CoW in Pm-3m, cubic / HSE06 (remark: not the ground state) / magnetic moment per atom: 1.2 μ_B/atom